Calculated properties

In adatom on free-standing single-layer 1H-MoS2 with a 21.8° tilt boundary of 5- and 7-fold rings containing S-S bonds | HSE06+rVV10 on r²SCAN+rVV10 geometries (remark: not checked against measurements) | penetration barrier through the sheet from the landing site 1.99 eV